CsTlGa2Cl8 (R-3) was studied in r2SCAN + spin-orbit coupling, where its magnitude of the valence-band spin splitting equals 0.00 meV, its coefficient α of the SOC-induced valence-band spin splitting equals 0.00 eV Å, its conduction-electron spin splitting equals 0.00 meV and its spin-splitting coefficient α for conduction electrons equals 0.00 eV Å.
orthorhombic Mg2TiIr2 (Cmmm, No. 65) was studied in r2SCAN, where its number of electrons in occupied 3d states per Ti atom equals 2.8, its titanium 3d band centre (filled states only, Fermi level at zero) equals -3.16 eV, its number of electrons in occupied 5d states per Ir atom equals 8.3 and its iridium 5d band centre (filled states only, Fermi level at zero) equals -3.12 eV.
Within GW (G₀W₀@r2SCAN), 9R-BaSiO3 is found to have a calculated E_gap of 6.37 eV.
Within r2SCAN, orthorhombic La2Zn3Sn3 (Pmmm, No. 47) (remark: metallic, and in good metals electrons carry most of the heat) is found to have a ratio of bulk modulus to shear modulus of 2.01, a vl of 3.63 km/s, a transverse wave speed cT of 1.99 km/s, an average acoustic velocity of 2.22 km/s, a Debye temperature (ΘD) of 227 K and a κL,min of 0.50 W m⁻¹ K⁻¹.
orthorhombic CsNa2CrH6 (Pnnm, No. 58) was studied in r2SCAN, where its nearest-neighbour bond length d(Cr–H) equals 1.72 Å, its nearest-neighbour bond length d(Na–H) equals 2.16 Å and its nearest-neighbour bond length d(Cs–H) equals 3.22 Å.
SrMgAg2 (R-3m) was studied in r2SCAN, where its single-crystal elastic constant C11 equals 77.3 GPa, its single-crystal elastic constant C12 equals 35.8 GPa, its single-crystal elastic constant C13 equals 19.8 GPa, its single-crystal elastic constant C33 equals 45.2 GPa, its single-crystal elastic constant C44 equals 15.2 GPa and its single-crystal elastic constant C14 equals 1.5 GPa.
tetragonal EuPt2H6 (P4/mmm, No. 123) was studied in r2SCAN, where its magnetization M equals 0.00 μB/atom.
Within r2SCAN+U, orthorhombic CrSnF5 (Immm, No. 71) is found to have a calculated density of 3.98 g/cc.
tetragonal Ti5Al2Sn (I4/mcm, No. 140) was studied in r2SCAN, where its average partial charge on titanium by Bader partitioning equals 0.83 e, its average partial charge on aluminum by Bader partitioning equals -1.17 e and its average partial charge on tin by Bader partitioning equals -1.82 e.
rhombohedral SrSc2Zn9 (R-3m, No. 166) was studied in r2SCAN, where its Drude plasma energy ħΩ_p equals 4.17 eV, its RMS Fermi velocity equals 4.64 ×10⁵ m/s, its ρλ equals 14.0 ×10⁻¹⁶ Ω m², its minimum plasma energy ħω_p equals 3.70 eV, its Drude plasma energy (maximum over directions) equals 4.39 eV and its ρλ product along the best axis equals 12.5 ×10⁻¹⁶ Ω m².
Within r2SCAN, tetragonal SrPd2AlSn (P4/nmm, No. 129) is found to have an average partial charge on strontium by Bader partitioning of 1.41 e, an average partial charge on palladium by Bader partitioning of -1.45 e, an average partial charge on aluminum by Bader partitioning of 1.38 e and an average partial charge on tin by Bader partitioning of 0.12 e.
Ba4BiBr3 (Cmmm) was studied in r2SCAN+rVV10, where its volume-normalised absorption cross-section of a small spherical particle in water over 400–700 nm equals 15 μm²/μm³ and its volume-normalised absorption cross-section of a small spherical particle in water over 700–1350 nm equals 28 μm²/μm³.
MgGa2H2F6 (P-3m1) was studied in r2SCAN+rVV10, where its zz component of the Mg electric-field-gradient tensor in its principal axis system equals 0.108 ×10²¹ V/m², its Mg-site field-gradient asymmetry parameter equals 0.00, its Mg quadrupolar coupling magnitude equals 0.519 MHz, its maximum magnesium nuclear quadrupole resonance (NQR) frequency equals 0.156 MHz, its zz component of the Ga electric-field-gradient tensor in its principal axis system equals -14.7 ×10²¹ V/m² and its Ga-site field-gradient asymmetry parameter equals 0.00.
Within r2SCAN+U, tetragonal BiCrHfO6 (P42nm, No. 102) is found to have a separation of the two highest valence bands in the VBM spin channel of 0.00 eV.
monoclinic NaZnBe2F8 (C2/m, No. 12) was studied in HSE06, where its largest sphere-integrated F moment magnitude equals 0.22 μB and its largest sphere-integrated Zn moment magnitude equals 0.14 μB.
Within r2SCAN+rVV10, AlC3NS2Cl5 (P-1) is found to have a number of electrons in occupied 3p states per Al atom of 0.8, a mean energy of the filled aluminum 3p states measured from the valence band edge of -2.80 eV, a number of electrons in occupied 2p states per C atom of 2.4, a mean energy of the filled carbon 2p states measured from the valence band edge of -5.85 eV, a number of electrons in occupied 2p states per N atom of 3.3 and a mean energy of the filled nitrogen 2p states measured from the valence band edge of -4.29 eV.
orthorhombic BaSrLa4O8 (Pmc21, No. 26) was studied in r2SCAN + spin-orbit coupling, where its magnitude of the valence-band spin splitting equals 21 meV, its coefficient α of the SOC-induced valence-band spin splitting equals 0.21 eV Å and its conduction-electron spin splitting equals 0.00 meV.
Within r2SCAN, tetragonal Pd5AgBi2 (I4/mmm, No. 139) is found to have a Drude plasma energy ħΩ_p of 4.87 eV, an RMS Fermi velocity of 6.77 ×10⁵ m/s, a ρλ of 14.8 ×10⁻¹⁶ Ω m², a minimum plasma energy ħω_p of 4.53 eV, a Drude plasma energy (maximum over directions) of 5.03 eV and a ρλ product along the best axis of 14.0 ×10⁻¹⁶ Ω m².
orthorhombic Ta5Nb6Pd (Immm, No. 71) was studied in r2SCAN, where its unscreened Drude plasma energy equals 5.59 eV, its smallest principal Drude plasma energy ħω_p equals 5.00 eV, its lowest-energy plasmon equals 13.90 eV, its −ε1/ε2 at 633 nm equals 0.36, its αs (opaque sample) equals 31 % and its daylight transmission at 10 nm thickness equals 20 %.
Within r2SCAN, Au2Pb (Fd-3m) is found to have a DOS(EF) of 0.18 per eV per atom.
Within r2SCAN+rVV10 shifted to the HSE06 gap, monoclinic Ba2YUS6 (P21/c, No. 14) is found to have a refractive index in the long-wavelength limit of 2.36, a high-frequency dielectric constant ε∞ of 5.58, a refractive index at 589 nm of 2.51, a Δn(λ → ∞) of 0.009, a birefringence at 589 nm of 0.011 and a lowest photon energy with direct absorption coefficient α_dir ≥ 1 μm⁻¹ of 3.16 eV.
RhPtCuSn (F-43m) was studied in r2SCAN, where its imaginary part of the interband dielectric function at 0.5 eV equals 29, its imaginary part of the interband dielectric function at 0.75 eV equals 24, its imaginary part of the interband dielectric function at 1 eV equals 20, its imaginary part of the interband dielectric function at 1.25 eV equals 18, its imaginary part of the interband dielectric function at 1.5 eV equals 17 and its imaginary part of the interband dielectric function at 2 eV equals 12.
Within r2SCAN, KBi(NO3)Cl3 (P21/c) is found to have an E above hull of 0.0 meV atom⁻¹, a cohesive energy of 3.39 eV per atom, a calculated density of 3.72 g/cc and a formation energy per atom including spin-orbit coupling of -1.076 eV per atom.
Within r2SCAN+U, monoclinic RbFeIrO6 (C2, No. 5) is found to have a valence-band effective DOS at 300 K of 1.2e+20 cm⁻³, a separation of the two highest valence bands in the VBM spin channel of 0.44 eV and a magnitude of the VBM offset between spin channels of 0.25 eV.
hexagonal Ti2PdN (P63/mmc, No. 194) was studied in r2SCAN, where its zz component of the Ti electric-field-gradient tensor in its principal axis system equals -0.15 ×10²¹ V/m², its Ti-site field-gradient asymmetry parameter equals 0.00, its Ti quadrupolar coupling magnitude equals 0.902 MHz, its maximum titanium nuclear quadrupole resonance (NQR) frequency equals 0.193 MHz, its zz component of the N electric-field-gradient tensor in its principal axis system equals -0.05 ×10²¹ V/m² and its N-site field-gradient asymmetry parameter equals 0.00.
hexagonal Ag2BiV3S6 (P-62m, No. 189) was studied in r2SCAN, where its magnetization M equals 0.00 μB/atom.
BaBe2Cl6 (C2/c) was studied in HSE06, where its calculated E_gap equals 6.23 eV.
Y2FeSi (Amm2) was studied in r2SCAN, where its enthalpy of formation equals -0.43 eV per atom.
Within r2SCAN, monoclinic Hf2NiPdSn2 (Pm, No. 6) is found to have an average atomic basin volume of hafnium from Bader analysis of 15.3 Å³, an average atomic basin volume of nickel from Bader analysis of 17.6 Å³, an average atomic basin volume of palladium from Bader analysis of 22.6 Å³ and an average atomic basin volume of tin from Bader analysis of 24.3 Å³.
Within r2SCAN+rVV10, monoclinic PdPtSe4 (C2/m, No. 12) is found to have a Drude plasma energy ħΩ_p of 3.01 eV, an RMS Fermi velocity of 4.65 ×10⁵ m/s, a ρλ of 27.1 ×10⁻¹⁶ Ω m², a minimum plasma energy ħω_p of 2.73 eV, a Drude plasma energy (maximum over directions) of 3.24 eV and a ρλ product along the best axis of 24.0 ×10⁻¹⁶ Ω m².
triclinic C12H9NO3 (P-1, No. 2) was studied in r2SCAN+rVV10, where its VB1–VB2 splitting equals 0.02 eV.
Within r2SCAN+rVV10, tetragonal GdScSb (P4/nmm, No. 129) is found to have a shear modulus μ of 38.6 GPa, an E of 98.3 GPa, a lateral contraction ratio ν of 0.27, a calculated density of 6.92 g/cc, an incompressibility K of 72.6 GPa and a universal anisotropy index A^U of 0.45.